## a-InGaZnO (In:Ga:Zn = 2:1:2), Ga atom (bonded to 4 O; 3.94 Å from the defect) at an O vacancy (charge +2; the missing O was bonded to 2 In and 1 Zn; nearest metals In at 2.2 Å, In at 2.3 Å, Zn at 2.5 Å, Zn at 2.9 Å and Ga at 3.5 Å)
r2SCAN results
remark: not checked against measurements; a learned potential made the glass; without the cell's charged background, about 0.2 eV higher per unit of positive charge; with the core hole its sign may differ
Ga 1s binding energy shift in the initial-state approximation, relative to the Ga mean in the pristine film: 0.03 eV
Ga 1s binding energy shift without final-state effects, relative to the same atom in the absence of the defect: 0.12 eV

## a-InGaZnO (In:Ga:Zn = 1:3:6), Ga atom (bonded to 4 O; 2.88 Å from the defect) at interstitial H (charge +1; as a hydroxyl; nearest metals Zn at 2.3 Å, Zn at 2.4 Å, Ga at 2.5 Å, Zn at 2.6 Å and Ga at 2.7 Å)
r2SCAN results
remark: not checked against measurements; a learned potential made the glass; without the cell's charged background, about 0.2 eV higher per unit of positive charge; with the core hole its sign may differ
Ga 1s binding energy shift in the initial-state approximation, relative to the Ga mean in the pristine film: 0.18 eV
Ga 1s binding energy shift without final-state effects, relative to the same atom in the absence of the defect: 0.10 eV

## a-InGaZnO4 (cooling rate 3 K/ps), Ga atom (neighbours O at 1.84, 1.87 and 1.89 Å; H at 1.52 Å; nearest metal Zn at 2.97 Å; 1.52 Å from the defect) at an O vacancy with one H 3.7 Å away (charge -1; as H on metal; the missing O was bonded to 1 In, 1 Ga and 2 Zn; the metals nearest to the vacant site are Ga at 1.2 Å, Ga at 1.7 Å, Ga at 2.8 Å, Zn at 3.0 Å and In at 3.3 Å)
r2SCAN results
remark: not checked against measurements; a learned potential made the glass; it may ionize in a larger cell; metals trap two of the electrons, and in HSE06 such forms are almost never as stable as charge +1; without the cell's charged background, about 0.2 eV higher per unit of positive charge; with the core hole its sign may differ
Ga 1s binding energy shift in the initial-state approximation, relative to the Ga mean in the pristine film: 0.22 eV
Ga 1s binding energy shift without final-state effects, relative to the same atom in the absence of the defect: 0.05 eV

## a-Ga-Zn-O (cation ratio Ga:Zn = 2:1), Ga atom (bonded to 4 O; 2.71 Å from the defect) at interstitial H (charge -1; as H on metal; nearest metals Ga at 1.6 Å, Ga at 2.7 Å, Zn at 3.0 Å, Zn at 3.0 Å and Ga at 3.1 Å)
r2SCAN results
remark: not checked against measurements; a learned potential made the glass; usually not the lowest form at this charge; without the cell's charged background, about 0.2 eV higher per unit of positive charge; with the core hole its sign may differ
Ga 1s binding energy shift in the initial-state approximation, relative to the Ga mean in the pristine film: -0.05 eV
Ga 1s binding energy shift without final-state effects, relative to the same atom in the absence of the defect: 0.02 eV

## a-In-Ga-O (cation ratio In:Ga = 2:1), Ga atom (bonded to 6 O; 3.50 Å from the defect) at an O vacancy holding one H (charge +1; as H on metal; the missing O was bonded to 2 In and 2 Ga; nearest metals Ga at 1.8 Å, Ga at 2.6 Å, In at 2.7 Å, Ga at 3.5 Å and Ga at 3.5 Å)
r2SCAN results
remark: not checked against measurements; a learned potential made the glass; includes a lasting rearrangement of the glass; without the cell's charged background, about 0.2 eV higher per unit of positive charge; with the core hole its sign may differ
Ga 1s binding energy shift in the initial-state approximation, relative to the Ga mean in the pristine film: -0.14 eV
Ga 1s binding energy shift without final-state effects, relative to the same atom in the absence of the defect: 0.16 eV

## a-InGaZnO (In:Ga:Zn = 2:3:1), Ga atom (with a share of the trapped electrons; neighbours O at 1.88, 1.88 and 2.07 Å; nearest metal In at 2.72 Å; 1.45 Å from the defect) at an O vacancy (charge 0; the missing O was bonded to 2 In and 1 Ga; nearest metals Ga at 1.5 Å, In at 2.4 Å, In at 2.5 Å, Zn at 2.9 Å and Ga at 2.9 Å)
r2SCAN results
remark: not checked against measurements; a learned potential made the glass; with the core hole its sign may differ
Ga 1s binding energy shift in the initial-state approximation, relative to the Ga mean in the pristine film: -0.01 eV
Ga 1s binding energy shift without final-state effects, relative to the same atom in the absence of the defect: 0.09 eV

## amorphous Ga-Zn oxide (Ga:Zn = 1:2), Ga atom (bonded to 4 O; 2.45 Å from the defect) at interstitial H (charge +1; as a hydroxyl; nearest metals Ga at 2.5 Å, Zn at 2.5 Å, Zn at 2.8 Å, Ga at 3.0 Å and Zn at 3.3 Å)
r2SCAN results
remark: not checked against measurements; a learned potential made the glass; includes a lasting rearrangement of the glass; without the cell's charged background, about 0.2 eV higher per unit of positive charge; with the core hole its sign may differ
Ga 1s binding energy shift in the initial-state approximation, relative to the Ga mean in the pristine film: 0.02 eV
Ga 1s binding energy shift without final-state effects, relative to the same atom in the absence of the defect: 0.21 eV

## amorphous Ga2O3, Ga atom (with a share of the trapped electrons; neighbours O at 1.94, 1.97, 2.01 and 2.04 Å; nearest metal Ga at 2.52 Å; 1.43 Å from the defect) at an O vacancy (charge 0; the missing O was bonded to 3 Ga; nearest metals Ga at 1.4 Å, Ga at 1.7 Å, Ga at 2.3 Å, Ga at 3.3 Å and Ga at 3.4 Å)
r2SCAN results
remark: not checked against measurements; a learned potential made the glass; includes a lasting rearrangement of the glass; with the core hole its sign may differ
Ga 1s binding energy shift in the initial-state approximation, relative to the Ga mean in the pristine film: -0.38 eV
Ga 1s binding energy shift without final-state effects, relative to the same atom in the absence of the defect: -0.64 eV

## amorphous In-Ga-Zn oxide (In:Ga:Zn = 1:4:1), Ga atom (neighbours O at 1.89, 1.91, 1.99 and 2.06 Å; H at 1.58 Å; nearest metal In at 2.99 Å; 1.58 Å from the defect) at an O vacancy holding one H (charge -1; as H on metal; the missing O was bonded to 2 Ga; nearest metals Ga at 1.9 Å, Ga at 2.3 Å, Zn at 2.6 Å, Ga at 2.9 Å and Zn at 3.0 Å)
r2SCAN results
remark: not checked against measurements; a learned potential made the glass; metals trap two of the electrons, and in HSE06 such forms are almost never as stable as charge +1; without the cell's charged background, about 0.2 eV higher per unit of positive charge; with the core hole its sign may differ
Ga 1s binding energy shift in the initial-state approximation, relative to the Ga mean in the pristine film: 0.06 eV
Ga 1s binding energy shift without final-state effects, relative to the same atom in the absence of the defect: 0.19 eV

## a-InGaZnO (In:Ga:Zn = 10:1:1), Ga atom (bonded to 4 O; 3.39 Å from the defect) at interstitial H (charge -1; as H on metal; nearest metals Zn at 1.9 Å, Ga at 2.0 Å, In at 2.1 Å, In at 3.1 Å and In at 3.1 Å)
r2SCAN results
remark: not checked against measurements; a learned potential made the glass; usually not the lowest form at this charge; without the cell's charged background, about 0.2 eV higher per unit of positive charge; with the core hole its sign may differ
Ga 1s binding energy shift in the initial-state approximation, relative to the Ga mean in the pristine film: 0.29 eV
Ga 1s binding energy shift without final-state effects, relative to the same atom in the absence of the defect: -0.03 eV

## a-Ga-Zn-O (cation ratio Ga:Zn = 5:1), Ga atom (bonded to 4 O; 2.88 Å from the defect) at an O vacancy with one H 2.4 Å away (charge -1; as H on metal; the missing O was bonded to 2 Ga and 1 Zn; the metals nearest to the vacant site are Ga at 1.5 Å, Zn at 1.7 Å, Ga at 2.1 Å, Ga at 2.6 Å and Ga at 2.9 Å)
r2SCAN results
remark: not checked against measurements; a learned potential made the glass; metals trap two of the electrons; without the cell's charged background, about 0.2 eV higher per unit of positive charge; with the core hole its sign may differ
Ga 1s binding energy shift in the initial-state approximation, relative to the Ga mean in the pristine film: 0.27 eV
Ga 1s binding energy shift without final-state effects, relative to the same atom in the absence of the defect: 0.24 eV

## a-In-Ga-O (cation ratio In:Ga = 1:5), Ga atom (bonded to 4 O; 3.03 Å from the defect) at interstitial H (charge -1; as a hydroxyl; nearest metals Ga at 2.5 Å, Ga at 2.6 Å, Ga at 2.8 Å, Ga at 3.0 Å and Ga at 3.2 Å)
r2SCAN results
remark: not checked against measurements; a learned potential made the glass; metals trap two of the electrons, and in HSE06 such forms are almost never as stable as charge +1; includes a lasting rearrangement of the glass; without the cell's charged background, about 0.2 eV higher per unit of positive charge; with the core hole its sign may differ
Ga 1s binding energy shift in the initial-state approximation, relative to the Ga mean in the pristine film: -0.48 eV
Ga 1s binding energy shift without final-state effects, relative to the same atom in the absence of the defect: -0.19 eV

## amorphous In-Ga-Zn oxide (In:Ga:Zn = 1:2:1), Ga atom (bonded to 5 O; 2.56 Å from the defect) at an O vacancy (charge 0; the missing O was bonded to 1 In and 3 Ga; nearest metals Ga at 1.4 Å, In at 2.0 Å, Ga at 2.3 Å, Ga at 2.6 Å and Ga at 3.5 Å)
r2SCAN results
remark: not checked against measurements; a learned potential made the glass; with the core hole its sign may differ
Ga 1s binding energy shift in the initial-state approximation, relative to the Ga mean in the pristine film: 0.46 eV
Ga 1s binding energy shift without final-state effects, relative to the same atom in the absence of the defect: 0.19 eV

## a-InGaZnO (In:Ga:Zn = 4:1:1), Ga atom (bonded to 5 O; 3.24 Å from the defect) at an O vacancy (charge 0; the missing O was bonded to 3 In and 1 Zn; nearest metals In at 1.9 Å, In at 2.2 Å, Zn at 2.5 Å, In at 2.6 Å and Ga at 3.2 Å)
r2SCAN results
remark: not checked against measurements; a learned potential made the glass; with the core hole its sign may differ
Ga 1s binding energy shift in the initial-state approximation, relative to the Ga mean in the pristine film: -0.30 eV
Ga 1s binding energy shift without final-state effects, relative to the same atom in the absence of the defect: -0.02 eV

## a-InGaZnO (In:Ga:Zn = 2:1:1), Ga atom (bonded to 4 O; to 5 O without the defect; 2.21 Å from the defect) at an O vacancy (charge +2; the missing O was bonded to 1 In and 2 Ga; nearest metals Ga at 1.7 Å, Ga at 2.2 Å, In at 2.3 Å, Zn at 3.1 Å and In at 3.3 Å)
r2SCAN results
remark: not checked against measurements; a learned potential made the glass; includes a lasting rearrangement of the glass; without the cell's charged background, about 0.2 eV higher per unit of positive charge; with the core hole its sign may differ
Ga 1s binding energy shift in the initial-state approximation, relative to the Ga mean in the pristine film: 0.12 eV
Ga 1s binding energy shift without final-state effects, relative to the same atom in the absence of the defect: 0.35 eV

## a-Ga-Zn-O (cation ratio Ga:Zn = 1:1), Ga atom (bonded to 4 O; 3.72 Å from the defect) at an O vacancy (charge +2; the missing O was bonded to 2 Ga and 1 Zn; nearest metals Ga at 2.0 Å, Ga at 2.4 Å, Zn at 2.7 Å, Ga at 3.5 Å and Ga at 3.7 Å)
r2SCAN results
remark: not checked against measurements; a learned potential made the glass; without the cell's charged background, about 0.2 eV higher per unit of positive charge; with the core hole its sign may differ
Ga 1s binding energy shift in the initial-state approximation, relative to the Ga mean in the pristine film: 0.38 eV
Ga 1s binding energy shift without final-state effects, relative to the same atom in the absence of the defect: 0.28 eV

## a-InGaZnO (In:Ga:Zn = 3:2:1), Ga atom (neighbours O at 1.87, 1.89, 1.92, 1.94 and 2.02 Å; nearest metal Ga at 3.05 Å; 2.59 Å from the defect) at interstitial H (charge +1; as a hydroxyl; nearest metals Ga at 2.4 Å, Ga at 2.6 Å, Ga at 2.6 Å, In at 2.6 Å and In at 2.9 Å)
r2SCAN results
remark: not checked against measurements; a learned potential made the glass; without the cell's charged background, about 0.2 eV higher per unit of positive charge; with the core hole its sign may differ
Ga 1s binding energy shift in the initial-state approximation, relative to the Ga mean in the pristine film: 0.30 eV
Ga 1s binding energy shift without final-state effects, relative to the same atom in the absence of the defect: 0.34 eV

## a-InGaZnO (In:Ga:Zn = 1:3:2), Ga atom (bonded to 4 O; 3.04 Å from the defect) at an O vacancy (charge 0; the missing O was bonded to 1 In and 2 Ga; nearest metals Ga at 1.6 Å, Ga at 1.8 Å, In at 2.5 Å, Ga at 3.0 Å and Zn at 3.2 Å)
r2SCAN results
remark: not checked against measurements; a learned potential made the glass; with the core hole its sign may differ
Ga 1s binding energy shift in the initial-state approximation, relative to the Ga mean in the pristine film: -0.10 eV
Ga 1s binding energy shift without final-state effects, relative to the same atom in the absence of the defect: 0.06 eV

## a-In-Ga-O (cation ratio In:Ga = 1:1), Ga atom (neighbours O at 1.84, 1.92, 1.95 and 2.09 Å; H at 1.63 Å; nearest metal Ga at 3.02 Å; 1.63 Å from the defect) at an O vacancy holding two H (charge 0; as two H on metals; the missing O was bonded to 2 In and 1 Ga; nearest metals Ga at 1.7 Å, In at 2.2 Å, In at 2.2 Å, In at 3.6 Å and Ga at 3.7 Å)
r2SCAN results
remark: not checked against measurements; a learned potential made the glass; with the core hole its sign may differ
Ga 1s binding energy shift in the initial-state approximation, relative to the Ga mean in the pristine film: -0.01 eV
Ga 1s binding energy shift without final-state effects, relative to the same atom in the absence of the defect: 0.07 eV

## a-In-Ga-O (cation ratio In:Ga = 1:2), Ga atom (bonded to 4 O; 2.62 Å from the defect) at interstitial H (charge -1; as H on metal; nearest metals In at 1.8 Å, Ga at 1.9 Å, Ga at 2.6 Å, In at 2.7 Å and Ga at 3.2 Å)
r2SCAN results
remark: not checked against measurements; a learned potential made the glass; usually not the lowest form at this charge; without the cell's charged background, about 0.2 eV higher per unit of positive charge; with the core hole its sign may differ
Ga 1s binding energy shift in the initial-state approximation, relative to the Ga mean in the pristine film: -0.01 eV
Ga 1s binding energy shift without final-state effects, relative to the same atom in the absence of the defect: 0.05 eV

## a-Ga-Zn-O (cation ratio Ga:Zn = 1:5), Ga atom (bonded to 4 O; 3.29 Å from the defect) at an O vacancy holding two H (charge 0; as two H on metals; the missing O was bonded to 4 Zn; nearest metals Zn at 2.0 Å, Zn at 2.1 Å, Zn at 2.4 Å, Zn at 2.8 Å and Zn at 2.9 Å)
r2SCAN results
remark: not checked against measurements; a learned potential made the glass; includes a lasting rearrangement of the glass; with the core hole its sign may differ
Ga 1s binding energy shift in the initial-state approximation, relative to the Ga mean in the pristine film: 0.26 eV
Ga 1s binding energy shift without final-state effects, relative to the same atom in the absence of the defect: 0.11 eV

## a-InGaZnO (In:Ga:Zn = 1:1:4), Ga atom (bonded to 4 O; 3.63 Å from the defect) at interstitial H (charge +1; as a hydroxyl; nearest metals Zn at 2.4 Å, In at 2.5 Å, Zn at 2.5 Å, In at 2.6 Å and Zn at 2.7 Å)
r2SCAN results
remark: not checked against measurements; a learned potential made the glass; includes a lasting rearrangement of the glass; without the cell's charged background, about 0.2 eV higher per unit of positive charge; with the core hole its sign may differ
Ga 1s binding energy shift in the initial-state approximation, relative to the Ga mean in the pristine film: -0.19 eV
Ga 1s binding energy shift without final-state effects, relative to the same atom in the absence of the defect: -0.14 eV

## a-InGaZnO (In:Ga:Zn = 1:1:2), Ga atom (bonded to 4 O; 3.61 Å from the defect) at an O vacancy (charge 0; the missing O was bonded to 1 In and 2 Zn; nearest metals Zn at 1.9 Å, Zn at 2.0 Å, Ga at 2.7 Å, In at 2.7 Å and Zn at 3.5 Å)
r2SCAN results
remark: not checked against measurements; a learned potential made the glass; with the core hole its sign may differ
Ga 1s binding energy shift in the initial-state approximation, relative to the Ga mean in the pristine film: -0.20 eV
Ga 1s binding energy shift without final-state effects, relative to the same atom in the absence of the defect: -0.19 eV